Computed values

silicon (100)-(2×1) with a single fluorine on each dimer atom, etch step (*Si)2(*SiF)GeF + F2(g) → (*Si)(*SiF)GeF2 + *SiF (F2 breaking the Ge-Si back bond; Ge in place of the reacting Si atom), A = 1.18 nm² per surface cell by r²SCAN+rVV10 -> zero-point correction to ΔE_r, infinitely separated reactants to product 0.06 eV